Formula  System  Method  Remark  Result
clean TiN(100)  reaction [C3H4F3S]* + MoCl5 → Cl* + [C3H4F3S]MoCl4 at a full inhibitor layer of CF3C2H4SH (bound by CF3C2H4SH → C3H4SF3* + ½ H2; 5.6 per nm²), less one molecule per cell,, 1.78 nm² of surface per supercell  r²SCAN+rVV10  not checked against measurements; other bonds change too  reaction energy from the separated reactants to the separated products -0.06 eV
Si(100)-(2×1), with one NH2 and one H on each dimer, and every NH2 on the same side of the row  reaction MoCl5 → MoCl5* (in which the surface's Si-Si bond parts), 1.18 nm² cell, gas at 10 Pa  transition-state theory on r²SCAN+rVV10  this method missed its lab check on sticking probabilities; includes a rearrangement of the surface; other bonds change too; the adsorbed molecule has a nearly broken bond; the product can fall back, so it assumes a further step that takes 1 s; with estimated vibrations  log10 of the net rate per site in s⁻¹ at 150 °C, ignoring competing reactions -7.8; log10 of the net rate per site in s⁻¹ at 250 °C, ignoring competing reactions -6.4; log10 of the net rate per site in s⁻¹ at 350 °C, ignoring competing reactions -5.6; log10 of the net rate per site in s⁻¹ at 450 °C, ignoring competing reactions -5.0
amorphous MoO₃ with 4.1 OH/nm² (native-oxide model for Mo) after O-H* + MoOF₄ → O-MoOF₃* + HF  reaction MoOF3* + H2 → MoHOF2* + HF, in-plane cell area 1.46 nm², pressure of the gas 10 Pa  transition-state theory on optB88-vdW//r²SCAN+rVV10  not checked against measurements; from a constrained structure, not a true saddle; one patch of a glass that a learned potential made; the precursor's own reaction is doubtful; with estimated vibrations  log10 of the reaction probability at 250 °C -14.9
Co (0001), bare  reaction Co(CO)3(NO) → Co(CO)2(NO)* + CO*, 0.84 nm² of surface per supercell  optB88-vdW//r²SCAN+rVV10  r2SCAN+rVV10 missed its lab check on barriers  activation barrier relative to the adsorbed state 0.07 eV; transition-state level, with the zero of energy at the separated reactants -2.44 eV
amorphous SiO₂ film surface with an areal OH density of 4.1/nm²  MoCl5 adsorbed on a full inhibitor layer of octylphosphonic acid (bound by OctPO3H2 + OH* → PC8H18O3* + H2O; 4.1 per nm²), less one molecule per cell,, 1.45 nm² of surface per supercell  transition-state theory on optB88-vdW//r²SCAN+rVV10  not checked against measurements; one patch of a glass that a learned potential made; the reference layer relaxed to a lower form; the slab has a lower form; with estimated vibrations  Arrhenius E_des for intact molecular desorption at 400 °C 0.78 eV; base-10 logarithm of the rate constant for desorption of the intact molecule in s⁻¹ at 250 °C 9.0; base-10 logarithm of the rate constant for desorption of the intact molecule in s⁻¹ at 400 °C 10.7; base-10 logarithm of the rate constant for desorption of the intact molecule in s⁻¹ at 550 °C 11.8
4H-SiC(0001), with one OH on each top Si atom  tetrakis(tert-butoxo)hafnium adsorbed, 1.80 nm² cell  ωB97M-V//r²SCAN+rVV10  not checked against measurements; on the hexagonally stacked one of this polytype's two terraces  energy change on adsorption of the intact molecule (negative if bound) -0.97 eV
bare Ru(0001)  tetrakis(dimethylamido)hafnium adsorbed on a full inhibitor layer of octylphosphonic acid (bound by OctPO3H2 → PC8H18O3* + ½ H2; 5.7 per nm²), 1.57 nm² cell, gas at 10 Pa  transition-state theory on optB88-vdW//r²SCAN+rVV10  not checked against measurements; with estimated vibrations  log₁₀ of the equilibrium fractional surface coverage of the undissociated molecule at 250 °C, reactions excluded -8.4
amorphous HfO2 with 6.7 OH per nm²  H2O adsorbed on a full inhibitor layer of butanoic acid (bound by nPrCOOH + OH* → C4H7O2* + H2O; 5.0 per nm²), 1.19 nm² cell  transition-state theory on optB88-vdW//r²SCAN+rVV10  r2SCAN+rVV10 missed its lab check on layers' densities and losses; one patch of a glass that a learned potential made  Arrhenius E_des for intact molecular desorption at 250 °C 0.69 eV; base-10 logarithm of the rate constant for desorption of the intact molecule in s⁻¹ at 150 °C 8.4; base-10 logarithm of the rate constant for desorption of the intact molecule in s⁻¹ at 250 °C 10.0; base-10 logarithm of the rate constant for desorption of the intact molecule in s⁻¹ at 350 °C 11.0; base-10 logarithm of the rate constant for desorption of the intact molecule in s⁻¹ at 450 °C 11.8
hydroxylated m-ZrO₂(1̄11) surface (4.5 bridging OH/nm²)  reaction C2H5O* + H2O → EtOH + OH* at a full inhibitor layer of ethanol (bound by EtOH + OH* → C2H5O* + H2O; 4.5 per nm²), in-plane cell area 1.33 nm², pressure of the gas 10 Pa  transition-state theory on rev-vdW-DF2//r²SCAN+rVV10  r2SCAN+rVV10 missed its lab check on layers' densities and losses; a lower path may exist; other bonds change too  log10 of the net rate per site in s⁻¹ at 150 °C, ignoring competing reactions 2.4; log10 of the net rate per site in s⁻¹ at 250 °C, ignoring competing reactions 2.9; log10 of the net rate per site in s⁻¹ at 350 °C, ignoring competing reactions 2.7; log10 of the net rate per site in s⁻¹ at 450 °C, ignoring competing reactions 2.5
Cu2O(100) with 5.6 bridging OH per nm² (a model of copper's native oxide), carrying the product of O-H* + Mo(MeCp)(CO)2(NO) → O-Mo(CO)2(NO)* + MeCpH  reaction Mo(CO)2(NO)* + H2 → MoH(CO)2(NO)* + H* (with that H on an atom that held the fragment), 1.43 nm² cell  r²SCAN+rVV10  not checked against measurements  activation barrier relative to the adsorbed state 1.04 eV; transition-state level, with the zero of energy at the separated reactants 0.95 eV; reaction energy from the separated reactants to the adsorbed products -0.39 eV
Mo (110), bare  reaction C6H5* + H2 → C6H6 + H* at a full inhibitor layer of C6H6 (bound by C6H6 → C6H5* + ½ H2; 2.6 per nm²), in-plane cell area 1.54 nm², pressure of the gas 10 Pa  transition-state theory on optB88-vdW//r²SCAN+rVV10  r2SCAN+rVV10 missed its lab check on layers' densities and losses; a lower path may exist; the loss may only thin the layer  log10 of the net rate per site in s⁻¹ at 150 °C, ignoring competing reactions -5.4; log10 of the net rate per site in s⁻¹ at 250 °C, ignoring competing reactions -3.0; log10 of the net rate per site in s⁻¹ at 350 °C, ignoring competing reactions -1.7; log10 of the net rate per site in s⁻¹ at 450 °C, ignoring competing reactions -0.8
product state of O-H* + RuCpEt(CO)2 → O-Ru(C₅H₅)(CO)₂* + C₂H₆ on amorphous TiO₂ with 4.1 OH per nm²  reaction Ru(C5H5)(CO)2* + H2 → RuH(C5H5)(CO)2* + H* (with that H on an atom that held the fragment), 1.46 nm² of surface per supercell  HSE06-D3(BJ)//r²SCAN+rVV10  not checked against measurements; one patch of a glass that a learned potential made  activation barrier relative to the adsorbed state 1.32 eV; transition-state level, with the zero of energy at the separated reactants 1.20 eV
amorphous InGaZnO4 with 6.9 OH per nm²  bis(ethylcyclopentadienyl)ruthenium adsorbed on a full inhibitor layer of aniline (bound by aniline + OH* → C6H6N* + H2O; 4.3 per nm²), 1.16 nm² cell, gas at 10 Pa  transition-state theory on r²SCAN+rVV10  not checked against measurements; one patch of a glass that a learned potential made; the slab has a lower form; with estimated vibrations  log₁₀ of the equilibrium fractional surface coverage of the undissociated molecule at 250 °C, reactions excluded -7.8
W (110), bare  (cyclopentadienyl)tris(dimethylamido)hafnium adsorbed on a full inhibitor layer of butyltrihydroxysilane (bound by Si(nBu)(OH)3 → SiC4H11O3* + ½ H2; 5.4 per nm²), 1.48 nm² of surface per supercell  r²SCAN+rVV10  not checked against measurements  energy change on adsorption of the intact molecule (negative if bound) -0.55 eV
OH-terminated wz-CoO(0001), 5.7 bridge-bonded OH per nm², a model for cobalt's native oxide  reaction Mo(PhEt)2 → C16H19Mo* + H* (by C-H scission; Mo(PhEt)2 = bis(ethylbenzene)molybdenum), in-plane cell area 1.40 nm², pressure of the gas 10 Pa  transition-state theory on HSE06-D3(BJ)//r²SCAN+rVV10  r2SCAN+rVV10 missed its lab check on sticking probabilities; a lower path may exist; a spin crossing wasn't calculated; a structure isn't fully relaxed; the product can fall back, so it assumes a further step that takes 1 s; with estimated vibrations  log10 of the net rate per site in s⁻¹ at 150 °C, ignoring competing reactions -27.9; log10 of the net rate per site in s⁻¹ at 250 °C, ignoring competing reactions -25.2; log10 of the net rate per site in s⁻¹ at 350 °C, ignoring competing reactions -23.4; log10 of the net rate per site in s⁻¹ at 450 °C, ignoring competing reactions -22.1
bare Cu(111)  reaction Ru(EtCp)2 → C14H17Ru* + H* (by C-H scission; Ru(EtCp)2 = bis(ethylcyclopentadienyl)ruthenium) at a full inhibitor layer of butyl(dimethylamino)dimethylsilane (bound by SiMe2(nBu)(NMe2) → SiC8H20N* + ½ H2; 1.3 per nm²), 1.48 nm² cell, gas at 10 Pa  transition-state theory on r²SCAN+rVV10  not checked against measurements; an unconfirmed saddle; with estimated vibrations  Arrhenius activation energy at 250 °C, relative to the adsorbed state 1.69 eV; log10 of the forward prefactor in s⁻¹ at 250 °C, with the adsorbed state as the initial state 13.9; lg(k/s⁻¹) for the reaction starting from the adsorbed state, 250 °C -2.4; log10 of the rate constant of the reverse reaction in s⁻¹ at 250 °C 0.6; log10 of the reaction probability at 250 °C -13.1
clean NiSi(010) (Pnma setting, b the shortest axis)  reaction RuCp2 → C10H9Ru* + H* (by C-H scission; RuCp2 = bis(cyclopentadienyl)ruthenium), 1.13 nm² of surface per supercell  r²SCAN+rVV10  not checked against measurements; the slab has a lower form  reaction energy from the separated reactants to the adsorbed products -1.76 eV
bare cubic TaN(100), distorted  reaction Mo(PhEt)2 → C16H19Mo* + H* (by C-H scission, on the surface's metal atoms; Mo(PhEt)2 = bis(ethylbenzene)molybdenum), 1.54 nm² of surface per supercell  r²SCAN+rVV10  this method missed its lab check on barriers; a higher saddle may lie on the way; a structure isn't fully relaxed; the adsorbed molecule has a nearly broken bond; the ideal slab's distortion is peculiar to this cell  activation barrier relative to the adsorbed state 0.68 eV
Si₀.₅Ge₀.₅(100) surface with each dimer's Si bearing OH and its Ge bearing H, on alternate sides of the dimer row  reaction O-[C3H9Si]* + Hf(NMe2)4 → O-Hf(NMe2)3* + [C3H9Si]NMe2 (Hf(NMe2)4 = tetrakis(dimethylamido)hafnium) at a full inhibitor layer of (dimethylamino)trimethylsilane (bound by SiMe3(NMe2) + H* → SiC3H9* + C2H7N; 3.3 per nm²), in-plane cell area 1.22 nm², pressure of the gas 10 Pa  transition-state theory on ωB97M-V//r²SCAN+rVV10  not checked against measurements; from a constrained structure, not a true saddle; one random arrangement of the alloy; the final products' energy is unknown; with estimated vibrations  log10 of the net rate per site in s⁻¹ at 150 °C, ignoring competing reactions -35.3; log10 of the net rate per site in s⁻¹ at 250 °C, ignoring competing reactions -29.8; log10 of the net rate per site in s⁻¹ at 350 °C, ignoring competing reactions -26.0
bare NiAl(110)  reaction Ru(EtCp)2 → C14H17Ru* + H* (by C-H scission; Ru(EtCp)2 = bis(ethylcyclopentadienyl)ruthenium), 0.92 nm² cell  RPBE//r²SCAN+rVV10  r2SCAN+rVV10 missed its lab check on barriers; crowded by its periodic images  activation barrier relative to the adsorbed state 1.25 eV; transition-state level, with the zero of energy at the separated reactants 1.64 eV